Computed values

According to SOGGA, Mg₃ScGaO₆ (R3m) (remark: doubtful: it includes the strain energy of another functional's geometry) has a formation energy per atom of -2.69 eV per atom.

According to PBEsol, CrFe₂ScN (P4/mmm) has a formation energy per atom of -0.34 eV per atom.

According to r²SCAN, KAgAsCl6 (C2) has a formation energy per atom of -0.99 eV per atom.

According to PBEsol, Cs₂SiGeH₆ (Pm) has a formation energy per atom of -0.18 eV per atom.